formula	space group	case	expt.	theory	work function [eV]
orthorhombic TaB (tantalum monoboride)	#63	(0 0 1) facet	TaB (Cmcm): work function 2.89 eV	r2SCAN meta-GGA	3.60
cubic YGa3	#221	(2 1 1) facet	-	r2SCAN meta-GGA	3.81
orthorhombic Fe5Co	#65	(1 0 1) facet	-	r2SCAN meta-GGA	4.13
triclinic Zr6CuO	#2	(1 -1 1) facet	-	r2SCAN meta-GGA	3.55
rhombohedral Li4YAs2	#166	(10-11) facet	-	DFT (PBEsol)	1.88
rhombohedral ScVNi2Sn2	#160	(11-20) facet, NSP calculation	-	r2SCAN meta-GGA	4.25
monoclinic Fe5B2	#15	(1 1 -3) facet	-	r2SCAN meta-GGA	4.38
Sc9Ni5Ge8	Immm	(132) surface, no spin	-	r2SCAN meta-GGA	3.96
tetragonal Ru2Ge3	-	(1 1 2) facet	-	r2SCAN meta-GGA	4.53
CaBi2	Cmcm	(010) surface	-	r2SCAN meta-GGA	3.52
hexagonal Hf5Al3N	#193	(21-30) facet	-	r2SCAN meta-GGA	4.19
orthorhombic HfMoO4	#65	(0 1 0) facet	-	r2SCAN meta-GGA	4.13
orthorhombic Sc4Sb3Te	#65	(2 0 1) facet	-	r2SCAN meta-GGA	3.82
NaAu4In2	I4/mcm	(110) surface	-	r2SCAN meta-GGA	3.39
hexagonal Lu2CoAl3	#194	(11-22) facet	-	r2SCAN meta-GGA	3.81
tetragonal WNi6Al	#123	(1 1 1) facet, NSP calculation	-	r2SCAN meta-GGA	4.82
orthorhombic TaW3	#71	(1 1 0) facet	-	r²SCAN+rVV10	4.50
triclinic Hg8Bi	#2	(1 1 1) facet	-	r²SCAN+rVV10	4.19
1T-lithium titanium disulfide	#164	(10-13) facet	-	r²SCAN+rVV10	3.64
monoclinic Ni3Sn4	#12	(1 1 -1) facet, NSP calculation	-	r2SCAN meta-GGA	4.42
tetragonal Nb5Cu4Si4	#87	(1 0 0) facet	-	r2SCAN meta-GGA	4.44
orthorhombic NaTa3N5	#63	(1 1 0) facet	-	r2SCAN meta-GGA	2.14
monoclinic Ag5Al3	#12	(1 0 1) facet	-	r2SCAN meta-GGA	4.51
hexagonal HfZr2	#191	(11-22) facet	-	r2SCAN meta-GGA	3.70
orthorhombic SrZnBi2	#63	(1 1 2) facet	-	r²SCAN+rVV10	3.75
orthorhombic Ba3Au2Sn3	#63	(1 3 0) facet	-	r2SCAN meta-GGA	3.12
orthorhombic WRh	#51	(0 1 1) facet	-	DFT (PBEsol)	4.70
orthorhombic Ta6Mo5Ir	#71	(1 0 0) facet	-	r2SCAN meta-GGA	4.63
monoclinic Sr2Rh2Al	#15	(2 0 -1) facet	-	r2SCAN meta-GGA	2.91
orthorhombic YMoN2	#62	(1 0 3) facet	-	r2SCAN meta-GGA	3.77
tetragonal Ga11Se16	#115	(1 1 1) facet	-	r2SCAN meta-GGA	5.06
orthorhombic MnFe5Al6	#65	(0 1 0) facet	-	r2SCAN meta-GGA	4.59